terminal O atom attached to only one Si near the a-SiO$_{2}$/monolayer MoS$_{2}$ heterointerface, 0.5 Å from interface 1 on the amorphous SiO$_{2}$ side by TASK (remark: one site in one model; includes a wider rearrangement of the stack; not converged with the cell's size; the same calculation in HSE06 missed its lab check) => (+1/-1) charge transition level above the VBM of monolayer MoS$_{2}$ 0.30 eV
terminal O atom attached to only one Hf near the a-HfO$_{2}$/monolayer MoS$_{2}$ heterointerface, 2.0 Å from interface 1 on the amorphous HfO$_{2}$ side by r2SCAN+rVV10 (remark: one site in one model; a metastable level in HSE06; the same calculation in HSE06 missed its lab check) => (+1/0) charge transition level above the VBM of monolayer MoS$_{2}$ 0.27 eV, (0/-1) charge transition level above the VBM of monolayer MoS$_{2}$ 0.58 eV
near-interface O dangling bond back-bonded to two Al for amorphous Al$_{2}$O$_{3}$ on monolayer MoS$_{2}$, 1.8 Å from interface 1 on the amorphous Al$_{2}$O$_{3}$ side by HISS (remark: one site in one model; the glass itself may hold the carrier; the same calculation in HSE06 missed its lab check) => (0/-1) charge transition level above the VBM of monolayer MoS$_{2}$ 0.09 eV